- SeO<sub>2</sub> (Ama2): HSE06 hybrid DFT calculated band gap 4.9 eV
- MgHfO<sub>3</sub> (R-3): PBE0 calculated band gap 7.5 eV
- YCuIn (P-62m), treated as non-magnetic: r2SCAN meta-GGA calculated band gap 0.0 eV
- BaB<sub>2</sub>Se<sub>4</sub> (I4/m): r2SCAN meta-GGA calculated band gap 2.6 eV